First-principles data

Q: What does r²SCAN give for Y3Ir2 (space group R-3)?
A: The plasma frequency is 2.04 eV, the √⟨v_F²⟩ is 2.63 ×10⁵ m/s, the product of resistivity and mean free path is 33.8 ×10⁻¹⁶ Ω m², the min. plasma freq. is 1.68 eV, the maximum plasma energy ħω_p is 2.19 eV and the product of resistivity and electron mean free path along the most favourable axis is 29.7 ×10⁻¹⁶ Ω m².

Q: What does r²SCAN give for Li4MoO5 (space group P-1)?
A: The elastic tensor component C24 is -28.4 GPa, the elastic tensor component C25 is 13.9 GPa, the elastic tensor component C26 is 19.6 GPa, the elastic tensor component C34 is 11.1 GPa, the elastic tensor component C35 is -15.9 GPa and the elastic tensor component C36 is 14.8 GPa.

Q: What does r²SCAN give for half-Heusler HfCoSb (space group F-43m)?
A: The energy spacing of the two uppermost valence bands is 0.00 eV.

Q: What does r2SCAN+rVV10 give for (C4N2S6F4)(AsF6)2 (space group P-1)?
A: The hole effective mass mh* at 2° from [010] is 3.2 mₑ.

Q: What does r²SCAN give for La5Al2Ge2 (space group Cmce)?
A: The average La Bader charge is 1.29 e, the average Al Bader charge is -1.36 e and the average Ge Bader charge is -1.87 e.

Task: estimate the r2SCAN+rVV10 result for RbSrAs (space group P4/nmm).
Answer: mn* parallel to the (001) plane 0.23 mₑ and electron effective mass me* along the c direction 0.34 mₑ

Task: estimate the r²SCAN result for La2Si3 (space group Cmcm).
Answer: average volume of lanthanum atoms by Bader partitioning 23.9 Å3 and average volume of silicon atoms by Bader partitioning 22.8 Å3

Task: estimate the r²SCAN result for Cs2RbMgF5 (space group Immm).
Answer: Rb quadrupolar coupling magnitude 21.9 MHz, max. NQR freq. (Rb) 11.0 MHz, electric field gradient Vzz at Mg 0.48 ×10²¹ V/m², Mg-site field-gradient asymmetry parameter 0.32, Mg quadrupolar coupling magnitude 2.30 MHz and max. NQR freq. (Mg) 0.676 MHz